{"formula": "tetragonal InIr2Ti", "sg": "P4/mmm", "xc": "HISS+SOC", "computed band-gap energy [eV]": 0.00}
{"formula": "tetragonal hafnium orthosilicate (HfSiO4)", "sg": "I4_1/amd", "experiment": "HfSiO4 (amorphous): band gap 6.0 eV", "xc": "r2SCAN0", "computed band-gap energy [eV]": 8.49}
{"formula": "tetragonal InCd2LiS4", "sg": "I-42m", "xc": "HISS", "computed band-gap energy [eV]": 3.24}
{"formula": "Cd3HgSb4AsP3", "sg": "Cm", "xc": "HISS", "computed band-gap energy [eV]": 0.00}
{"formula": "tetragonal Sn2GeSi", "sg": "P-4m2", "case": "pressurized to 8 GPa", "xc": "PBEsol", "remark": "doubtful: the gap is so narrow that the bands may be crossed or inverted", "computed band-gap energy [eV]": 0.12}
{"formula": "cubic Al4LaY", "sg": "F-43m", "xc": "PBEsol+SOC", "computed band-gap energy [eV]": 0.00}
{"formula": "monoclinic iodine bromide (IBr)", "sg": "P2_1/c", "xc": "HSE06+D3(BJ)", "remark": "doubtful: it relaxed to a cell whose proportions differ from the given one's by over 8%", "computed band-gap energy [eV]": 2.61}
{"formula": "GeSi5C6", "sg": "Pmm2", "xc": "HSE06", "computed band-gap energy [eV]": 2.18}
{"formula": "orthorhombic Sc2SiGe", "sg": "Amm2", "case": "shear strain of +1.12% between the [010] and [001] directions", "xc": "r²SCAN", "computed band-gap energy [eV]": 0.00}
{"formula": "monoclinic TiHf3O8", "sg": "C2/m", "case": "-2.4% biaxial (001) strain at constant perpendicular cell length", "xc": "vdW-DF", "computed band-gap energy [eV]": 2.56}
{"formula": "cubic AlGd3C", "sg": "Pm-3m", "case": "-3.6% biaxial (001) strain at constant perpendicular cell length", "xc": "HSEsol", "computed band-gap energy [eV]": 0.00}
{"formula": "rhombohedral MoLi3O3F3", "sg": "R3", "case": "pressurized to 6 GPa", "xc": "r²SCAN", "computed band-gap energy [eV]": 4.53}
{"formula": "PdSb2", "sg": "Pnnm", "experiment": "PdSb2 (Pa-3): band gap 0 eV (a metal, no gap)", "xc": "PBEsol+DMFT", "computed band-gap energy [eV]": 0.00}
{"formula": "cubic PbOsNbLi", "sg": "F-43m", "xc": "HSE06", "computed band-gap energy [eV]": 1.00}
{"formula": "Ta2O5", "sg": "Cmmm", "case": "started as Cmmm", "experiment": "Ta2O5 (phase not stated): band gap 4.0 eV (n-type)", "xc": "HSE06", "computed band-gap energy [eV]": 3.68}
{"formula": "hexagonal AlCuMg", "sg": "P-62m", "xc": "HSEsol+SOC", "computed band-gap energy [eV]": 0.00}
{"formula": "hexagonal GaFe3Si2", "sg": "P6/mmm", "xc": "r2SCAN+SOC", "computed band-gap energy [eV]": 0.00}
{"formula": "monoclinic InAgRb2I4", "sg": "P2/m", "xc": "HSE06", "computed band-gap energy [eV]": 2.99}
{"formula": "cubic Al3Cu", "sg": "Pm-3m", "case": "same cell size and shape as TiAl3", "xc": "HSE06", "computed band-gap energy [eV]": 0.00}
{"formula": "tetragonal TiSc4C4", "sg": "I4/m", "xc": "OFR2", "computed band-gap energy [eV]": 0.00}
{"formula": "Ba2STe", "sg": "R3m", "xc": "DD-r2SCANH", "computed band-gap energy [eV]": 3.86}
{"formula": "orthorhombic HgBe2SSe2", "sg": "Cmc2_1", "xc": "GW (G0W0 from r2SCAN)", "computed band-gap energy [eV]": 3.17}
{"formula": "ZrNiSi", "sg": "P4/nmm", "xc": "SCAN", "computed band-gap energy [eV]": 0.00}
{"formula": "orthorhombic Sn3PbTe3Se", "sg": "Amm2", "xc": "PBEsol", "remark": "doubtful: the cells may differ in a second way, such as a distortion that only some of them made, so their differences needn't come from the stated change", "computed band-gap energy [eV]": 0.00}
{"formula": "trigonal NiRbAsF6", "sg": "P3", "case": "same cell size and shape as RbNiSbF6", "xc": "LDA", "computed band-gap energy [eV]": 1.06}
{"formula": "monoclinic Tl2LaAcSe2S2", "sg": "P2/m", "xc": "HSE12", "computed band-gap energy [eV]": 2.78}
{"formula": "MgCd3S2Se2", "sg": "Pm", "xc": "LDA", "computed band-gap energy [eV]": 0.92}
{"formula": "orthorhombic Al4PAs3", "sg": "Pmm2", "case": "-4.5% strain along the [001] axis, no transverse cell relaxation", "xc": "HSE06", "computed band-gap energy [eV]": 1.75}
{"formula": "CdZn2SSe2", "sg": "I-4m2", "xc": "mBEEF", "computed band-gap energy [eV]": 1.80}
{"formula": "tetragonal InPtCa2", "sg": "P4/mmm", "xc": "HSE06", "remark": "doubtful: it relaxed to a cell whose proportions differ from the given one's by over 8%", "computed band-gap energy [eV]": 0.00}
{"formula": "cubic ZnCuPdSc", "sg": "F-43m", "xc": "HSE06", "computed band-gap energy [eV]": 0.00}
{"formula": "LaYAuPd", "sg": "F-43m", "case": "on the lattice of LaYIrPd", "xc": "HSE06", "computed band-gap energy [eV]": 0.00}